{"formula": "Cs2TaOI4Br", "sg": "I4mm, tetragonal", "xc": "LDA", "remark": "doubtful", "harmonic average of the effective mass of holes over crystal directions [m_0]": 0.771}
{"formula": "CsKSn2O3", "sg": "C2, monoclinic", "xc": "PBEsol", "harmonic average of the effective mass of holes over crystal directions [m_0]": 0.275, "GH [GPa]": 12.85, "Young's modulus (Voigt–Reuss–Hill average) [GPa]": 32.18, "polycrystalline Poisson's ratio ν (Hill average)": 0.252, "polycrystalline longitudinal elastic wave velocity vl [km s⁻¹]": 2.887}
{"formula": "MgThI6", "sg": "P-31m, trigonal", "xc": "r2SCAN+D3(BJ)", "harmonic average of the effective mass of holes over crystal directions [m_0]": 1.239}
{"formula": "SnPbSi2S6", "sg": "P312", "xc": "HLE17", "harmonic average of the effective mass of holes over crystal directions [m_0]": 1.810}
{"formula": "Ag3NbSe4", "sg": "P-43m", "xc": "PBEsol", "harmonic average of the effective mass of holes over crystal directions [m_0]": 0.593, "GH [GPa]": 12.59, "Young's modulus (Voigt–Reuss–Hill average) [GPa]": 32.56, "stiffness matrix element C11 [GPa]": 55.60, "stiffness matrix element C12 [GPa]": 11.52}
{"formula": "Mg4NbPN6", "sg": "Cm", "xc": "rVV10", "harmonic average of the effective mass of holes over crystal directions [m_0]": 1.638}
{"formula": "Hf3S4Se2", "sg": "Cm", "xc": "vdW-DF-cx", "harmonic average of the effective mass of holes over crystal directions [m_0]": 0.316}
{"formula": "NaAgZnSiTe4", "sg": "I-4, tetragonal", "xc": "AK13", "remark": "doubtful", "harmonic average of the effective mass of holes over crystal directions [m_0]": 0.591}